Simulation summary

CH3CH(CH3)OH* → CH3CH(CH2)OH* + H* on Mo(110) already carrying 10.7 × 10¹⁴ O adatoms/cm², 1.12 nm² surface supercell by harmonic transition-state theory on r2SCAN+rVV10//rev-vdW-DF2 (remark: the same calculation in rev-vdW-DF2 missed its lab check on clean surfaces' barriers; the layer has a lower arrangement that the search missed; the barrier may be too high, as the path starts above the reactants' lowest state; any barrier to entering the layer is left out; may be too fast, as any rise to the separated fragments isn't counted) -> log10 γ (reaction probability per gas-phase collision with the surface, no blocking by the layer, 300 °C) -4.4
SiH2CH3 adsorbed on silicon-terminated CoSi2(111) with a precoverage of 3.4 ethylcyclopentadienyl per nm², 1.49 nm² surface supercell by r2SCAN+rVV10//rev-vdW-DF2 (remark: the same calculation in rev-vdW-DF2 missed its lab check on clean surfaces; the layer has a lower arrangement that the search missed) -> formation energy relative to CH4(g), SiH4(g) and H2(g) -0.33 eV
MgO (space group Fm-3m), vanadium (V, which isn't a vacancy) on Mg's site, charge +1, spin 1, about D4h symmetry, nucleus: O with 1 V at 2.02 Å and 5 Mg at 2.13 to 2.21 Å, 2.02 Å from the atom with the most spin, mean of 4 alike by r2SCAN on HSE06 geometries (remark: in a test radical the isotropic part was over 25% off the all-electron value) -> a_iso(¹⁷O) 0.04 MHz, anisotropic ¹⁷O hyperfine coupling constant b (A∥ = a + 2b) -2.47 MHz
aqueous conversion of [Ni(C3H4N2)2(OH)(H2O)3]⁺ (octahedral, triplet, ligand bound by 2 ring N, protonated at ring N ×2) to [Ni(C3H4N2)2(OH)(H2O)]⁺ (square planar, singlet, ligand bound by 2 ring N, protonated at ring N ×2), balanced by liquid water; ligand, in any protonation state: imidazole by LC-ωPBE-D3(BJ)/SMD//B3LYP-D4 with no outer waters (remark: not checked against measurements) -> ΔG° at 25 °C 15.9 kJ mol⁻¹
Ge(100)-(2×1), with one H on each dimer atom, etch step (*Ge)2(*GeH)GeCl + HCl(g) → (*Ge)(*GeH)GeCl2 + *GeH (HCl breaking the Ge-Ge back bond), 1.28 nm² cell by r2SCAN+rVV10 -> Ge-Cl distance at the transition state (a bond that the reaction forms) 3.05 Å, Ge-H distance at the transition state (a bond that the reaction forms) 1.74 Å, chlorine–hydrogen separation in the transition state for the bond that breaks 1.94 Å, TS bond distance of the Ge–Ge bond cleaved in the reaction 2.93 Å, lower limit for the imaginary reaction-coordinate frequency of the activated complex 411 1/cm
α-cristobalite SiO2(101) slab with 4.9 single Si–OH groups per square nanometer of surface, reaction O-Ti(C5H5)(NMe2)2* + NH3 → O-Ti(C5H5)(NH2)(NMe2)* + HNMe2 (co-reactant's ligand exchange; following O-H* + TiCp(NMe2)3 → O-Ti(C5H5)(NMe2)2* + HNMe2; the grafted Ti is bonded to one O of the surface), 1.63 nm² surface cell by r2SCAN+rVV10 (remark: this method missed its lab check on barriers; a higher saddle may lie on the way) -> activation energy from the adsorbed state 0.89 eV, transition-state energy relative to the separated reactants 0.13 eV, reverse reaction barrier, measured from an intermediate 0.34 eV, overall barrier for reaction and desorption, taken as the largest uphill energy difference from any earlier to any later state 0.99 eV
hydrolysis of the Si-Si bond in Si(OH)3-SiH2SiH3 (a cluster model of silicon) in aqueous solution, in pure water, 3 extra waters treated explicitly, associative pathway other than the most favorable one found by ωB97M-V/SMD//B3LYP-D4 (remark: this method missed its lab check) -> Gibbs energy of activation at 25 °C taken as the largest increase from the reactants or any preceding minimum 97.7 kJ mol⁻¹
AlN (space group P63mc, no. 186), substitutional O on the N site at a perfect basal ⟨a⟩ screw dislocation, Burgers vector 1/3⟨11-20⟩, line along ⟨11-20⟩, core structure: shuffle set, in the middle of a six-membered ring, one defect per 12.4 Å of line by HSE06 on r2SCAN geometries (remark: the same calculation in r2SCAN missed its lab check in Si) -> dislocation binding energy of the defect with charge +1, positive if attractive 0.59 eV, dislocation binding energy of the defect with charge -1, positive if attractive 2.82 eV
β-phase Si3N4 (0001) surface with areal densities of 6.0 NH2/nm² and 6.0 NH/nm², band of the rock of NH2 bonded to Hf and Si (mixed with the twist of NH2 bonded to Hf and Si; one mode per cell) at the reacting site after the step N-H* + HfCl4 → N-HfCl3* + HCl, 1.5 nm² supercell by DFT (PBEsol) (remark: such values missed their lab check in r2SCAN+rVV10; the product may have lower forms) -> harmonic normal-mode frequency 824 1/cm
wurtzite GaN (space group P63mc, no. 186), Mn_Ga–Si_Ga center, charge +1, spin 2, about Cs symmetry, nucleus: Mn with 4 N at 1.94 to 2.09 Å, part of the defect and with the most spin by DD-PBE0 on HSE06 geometries (remark: transition-metal guests' couplings missed their lab check; the orbital term is left out, and may be large) -> isotropic part of the manganese-55 hyperfine interaction -90.6 MHz, uniaxial hyperfine parameter b of manganese-55 (defined by A∥ = a + 2b) 20.8 MHz
S diffusion along the Σ7 (321)[-111] symmetric tilt grain boundary in fcc Ir by DFT (PBEsol) (remark: the same calculation in r2SCAN missed its lab check) -> E(substitutional S) − E(most stable S state there) 0.00 eV, energy of the S–vacancy pair on the Ir lattice sites above the S ground-state configuration there 0.83 eV, energy of the S interstitial/interstitialcy relative to the lowest-energy S configuration there 0.93 eV
V_O–H complex near the a-Al2O3/a-SiO2 interface, within non-crystalline Al2O3, 2.1 Å from interface no. 1 by HISS (remark: one site in one model; the defect moves or rebonds away from this site; includes a wider rearrangement of the stack; not checked against measurements) -> E_b(H) at E_F = E_C of a-Al2O3 (vs. free H atom, E_b > 0 means bound) 4.50 eV
monoclinic ZrO2 (space group P21/c), Al on Zr's site next to Ga on Zr's site, charge -1, spin 1/2, about C1 symmetry, nucleus: Ga with 4 O at 1.91 to 1.93 Å, part of the defect, 2.69 Å from the atom with the most spin by PBEsol on HSE06 geometries (remark: this charge is never the stable one) -> ⁶⁹Ga quadrupole coupling constant 32.4 MHz, Voronoi spin population of the atom -0.002 electrons
gaseous Rh(PF3)4 by ωB97X-D3(BJ) -> permanent dipole moment 0.02 D
reaction Ni(Me-amd)2* → Ni(CH3NC(CH3)NCH2)(Me-amd)* + H* on Ni(111), Me-amd: N,N'-dimethylacetamidinate by harmonic transition-state theory on r2SCAN+rVV10//rev-vdW-DF2 (remark: the same calculation in rev-vdW-DF2 missed its lab check on barriers) -> log10 k_fwd (s⁻¹) at 200 °C 7.5, log10 k_fwd (s⁻¹) at 300 °C 8.5, log10 k_fwd (s⁻¹) at 400 °C 9.2, 300 °C reverse rate constant per site at unit coverages, log10(k/s⁻¹) 6.3, log10 of the fraction of gas-phase collisions with the surface that lead to reaction at 300 °C 0.0
CO2* dissociation to CO* + O* on O/Ru(10-15) with an initial coverage of 8.9 O atoms/nm², 1.35 nm² surface supercell by harmonic transition-state theory on r2SCAN+rVV10//rev-vdW-DF2 (remark: the same calculation in rev-vdW-DF2 missed its lab check on clean surfaces' barriers; the layer rearranges into a higher form than its reference, and a lower one may exist; the barrier may be too high, as the path starts above the reactants' lowest state; the search may have missed a lower arrangement of the layer) -> 300 °C reverse rate constant per site at unit coverages, log10(k/s⁻¹) 4.3
thermal ALD of NiSi on Ni/Si-terminated NiSi(010) (axes b < a < c) from Ni(acac)2, then SiCl4, then H2, doses: 10 Pa for 2 s then 100 Pa for 10 s then 100 Pa for 10 s, with 5 s purges, acac: acetylacetonate by a mean-field microkinetic model on rev-vdW-DF2 (worse than guessing on published processes) (remark: this model missed its lab check; the precursor already loosens a ligand as it lands; the model has no sink for the precursor's carbon, so any that stays limits growth; saturation is unsure, as dense layers rebuild the surface; no growth of NiSi, with solid SiO2 favoured; that may be false, as this functional puts deposition too far uphill; not yet steady) -> net areal density of Ni atoms added per cycle at 300 °C 0.0075 atoms/nm², net areal density of Si atoms added per cycle at 300 °C 0.0078 atoms/nm²
hydroxylated wurtzite ZnO(0001) surface with 5.6 OH per nm² in bridge sites, surface Zn atom (bonded to 3 O, and to S of the adsorbate; 1.4 Å below the adsorbate-free surface's top heavy atom) beside intact adsorbed H2S, 0.92 nm⁻² coverage by r2SCAN ΔSCF on r2SCAN+rVV10 geometries (remark: its lab check passed, but had no case like this; the slab has an unscreened polarization field; at best metastable, as a reacted form is lower; a bond of the surface opens) -> relaxation contribution to the Zn 2p3/2 chemical shift with respect to the substrate peak -0.07 eV
amorphous In-Zn mixed oxide with a molar In-to-Zn ratio of 2:1, O atom (bonded to 3 In; 3.64 Å from the defect) at interstitial H (charge +1; as a hydroxyl; nearest metals Zn at 2.4 Å, In at 2.6 Å, In at 2.8 Å, In at 2.9 Å and In at 3.0 Å) by DFT (r2SCAN) (remark: such values missed their lab check; a learned potential made the glass; the structure isn't a minimum in HSE06) -> ¹⁷O quadrupolar coupling constant C_Q 5.67 MHz, asymmetry parameter η of the electric field gradient tensor 0.38
beryllium at the coincidence-lattice interface between the (001) faces of Mo and TiN, one impurity atom per 0.79 nm², near-coincidence match of 8:9 surface cells, in-plane rotation 45°, misfit accommodated by straining TiN -0.7% and -0.7% by RPBE (remark: not checked against measurements; an idealized interface, with no sites tried inside the TiN) -> E_seg,min (from a bulk Mo substitutional site, negative if bound) -1.90 eV
amorphous In-Ga mixed oxide with a molar In-to-Ga ratio of 1:1, O atom (of those within 4 Å) whose 1s level changes most at an O vacancy holding one H (charge +1) by HSE06 ΔSCF on r2SCAN geometries (remark: not checked against measurements; a learned potential made the glass; without the cell's charged background, about 0.2 eV higher per unit of positive charge; some sites aren't minima in HSE06; some sites include a lasting rearrangement of the glass) -> O 1s BE shift vs. the defect-free film's O mean (average of 24 sites) 0.23 eV, O 1s chemical shift with respect to the average O 1s binding energy in the defect-free film, lowest of 24 sites -0.59 eV, O 1s chemical shift with respect to the average O 1s binding energy in the defect-free film, highest of 24 sites 1.35 eV, O 1s BE shift vs. the defect-free film's O mean (average of the 4 sites with 3 Ga as bonded neighbors) 0.58 eV, mean O 1s binding-energy shift of the 5 sites coordinated by 2 In and 1 Ga, referenced to the mean for O in the defect-free film 0.19 eV, mean O 1s binding-energy shift of the 4 sites coordinated by 2 In and 2 Ga, referenced to the mean for O in the defect-free film 0.24 eV
fluorinated monoclinic HfO2(-111), with 18.3 F per nm², ligand transfer F* + In(CH3)3 → CH3* + InF(CH3)2, which hands CH3 to a top Hf atom (originally bonded to 5 F and 3 O), 1.31 nm² cell by r2SCAN+rVV10 (remark: not checked against measurements; the starting site has a lower form; the surface is metastable, as it has a lower form) -> E_ads before reaction (negative = bound) -0.64 eV, overall reaction energy, separated reactants to separated products 1.02 eV, reaction energy from the separated reactants to the adsorbed products, before desorption -0.97 eV, ΔE_des of the gaseous product 1.99 eV
amorphous phase of In-Ga-Zn-O with 1:1:2 cation stoichiometry, O atom (bonded to 2 In and 2 Zn; 2.52 Å from the defect) at interstitial H (charge -1; as H on metal; nearest metals Zn at 1.8 Å, Zn at 1.8 Å, Zn at 2.5 Å, Zn at 2.7 Å and In at 3.0 Å) by HSE06 on r2SCAN geometries (remark: such values missed their lab check; a learned potential made the glass; usually not the lowest form at this charge) -> ¹⁷O quadrupolar coupling constant C_Q 1.86 MHz
amorphous In-Ga oxide (In:Ga = 1:2), O atom (bonded to 1 In and 2 Ga; 3.86 Å from the defect) at interstitial H (charge +1; as a hydroxyl; nearest metals Ga at 2.5 Å, In at 2.9 Å, In at 2.9 Å, Ga at 3.0 Å and Ga at 3.2 Å) by HSE06 on r2SCAN geometries (remark: such values missed their lab check; a learned potential made the glass; the structure isn't a minimum in HSE06) -> ¹⁷O quadrupolar coupling constant C_Q 4.52 MHz